Calculated properties

crystal; space group; system; functional; remark; result
SiH₄(ads) on TiSi(210) (Si-term., b < c < a); -; -; detailed balance with unit sticking on RPBE//rev-vdW-DF2; the same calculation in rev-vdW-DF2 missed its lab check on binding energies; "log10 of the desorption rate constant in s⁻¹ at 200 °C 11.7; log10 of the desorption rate constant in s⁻¹ at 300 °C 12.5; log10 of the desorption rate constant in s⁻¹ at 400 °C 13.0"
amorphous InGaZnO₄; -; "O atom (bonded to 2 In, 1 Ga and 1 Zn; 3.86 Å from the defect) at an O vacancy holding two H (charge +2; as one H on metal and a hydroxyl; the missing O was bonded to 1 In, 1 Ga and 1 Zn; nearest metals Ga at 1.8 Å, In at 2.4 Å, Zn at 2.5 Å, Zn at 3.0 Å and Ga at 3.6 Å)"; DFT-r2SCAN; "not checked against measurements; a learned potential made the glass; without the cell's charged background, about 0.2 eV higher per unit of positive charge; with the core hole its sign may differ"; "initial-state ΔBE(O 1s) vs. the O mean in the defect-free film -0.03 eV; ΔE_B(O 1s, initial state) with respect to the same site in the defect-free cell 0.06 eV"
Al substituting for Zr at the 180° domain wall on (010) in ferroelectric orthorhombic (Pca2_1) ZrO₂; -; no sign change of the tetragonal X_2⁻ mode, polar layers in register, net charge -1, defect at fractional position (0, 0, 0) of the nonpolar parent, wall area 54 Å² per defect, wall migration by the shift-inside path (O stays in its cation tetrahedron); r²SCAN on r²SCAN+rVV10 geometries; not checked against measurements; domain-wall propagation barrier in the absence of the defect, at equal wall area 0.056 eV
gas-phase reaction WOBr4 → WBr4 + O; -; -; a collision-limit estimate on r²SCAN-D4//PBE0-D3(BJ); not checked against measurements; "log10 of the upper-bound first-order rate constant (s⁻¹) in the high-pressure limit at 200 °C -47.7; log10 of the upper-bound first-order rate constant (s⁻¹) in the high-pressure limit at 300 °C -36.4; log10 of the upper-bound first-order rate constant (s⁻¹) in the high-pressure limit at 400 °C -28.5"
gas-phase reaction BMe2(CF3) → BMe2 + CF3; -; -; PBE0-D3(BJ); not checked against measurements; "enthalpy of bond dissociation at 298 K 419.8 kJ mol⁻¹; entropy change of the reaction at 298 K and 1 bar 171 J/(mol K)"
gas-phase dissociative ionization e⁻ + CoEt(CO)3 → CoEt(CO)2⁺ + CO + 2 e⁻; -; -; PBE0-D3(BJ)//ωB97X-D3(BJ); "not checked against measurements; the double hybrid and the other functionals disagree"; 0 K thermochemical limit for the reaction 7.94 eV
CHC-covered Ir(111); -; periodic surface cell of 1.03 square nanometres; rev-vdW-DF2; -; "eΦ at an adsorbate coverage of 3.9 per nm² 4.41 eV; average net Bader charge on each adsorbate at 3.9 nm^-2 -0.46 e"
c-Si; -; substitutional Mn, charge -1, spin 2, about Cs symmetry, nucleus: Si with 3 Si at 2.33 to 2.36 Å and 1 Mn at 2.47 Å, 2.47 Å from the atom with the most spin; DFT-HSE06; "may be spin-contaminated; the isotropic part lacks core polarization"; "²⁹Si principal hyperfine coupling constant (smallest in magnitude) 37.1 MHz; middle principal silicon-29 HFC value by magnitude 37.4 MHz; ²⁹Si HF tensor principal value A_ii (largest in magnitude) 58.8 MHz"
calcium silver germanide (CaAg₂Ge₂); I4/mmm; -; r²SCAN + Boltzmann transport; this method missed its lab check; "electron-phonon resistivity at 373 K along [100] 18.0 μΩ-cm; c-axis phonon-limited resistivity at 373 K 10.6 μΩ-cm; ρ_ph,avg at 373 K (average over directions) 14.6 μΩ-cm"
Nb-substituted In₂O₃ (Ia-3, 6.25% of the In sublattice, dopant concentration 1.9×10²¹ cm⁻³); -; charge-neutral periodic doping, site bonded to 6 oxygen atoms, cell fixed to the undoped r2SCAN lattice, dopant site symmetry 2, no spin-orbit interaction; HSE06 on r²SCAN geometries; "this method missed its lab check; another form is close in energy, and other methods may prefer it; the Fermi level is uncertain"; "height of the Fermi level above the valence band top 4.240 eV; blue shift of the absorption edge 1.674 eV"
dissociative electron attachment to gas-phase InO₂ yielding InO⁻ + O; -; -; ωB97M-V//ωB97X-D3(BJ); not checked against measurements; 0 K thermochemical limit for the reaction 0.14 eV
aqueous reaction of the HF₂⁻ anion with Zn(OH)(H₂O)₂-OGa(OH)₂(H₂O) (a model cluster for oxides of In, Ga, Zn or Sn, including IGZO and ITO) that breaks the Zn-O bond; -; microsolvated by 3 extra waters, 1 mol/L etchant, metal binds the entering ligand first; PBE0-D3(BJ)/SMD//B3LYP-D4; "this method missed its lab check; the change with temperature is unreliable; the metal has fewer neighbors than in many solids, so may react far more easily than its film; the metal may hold too few waters; ωB97M-V's barriers on metals are below measured ones; forms with a further bridge, which can be much lower, were left out"; lg(k/s⁻¹) per bond from Eyring theory at 80 °C and c(etchant) = 1 mol/L 9.7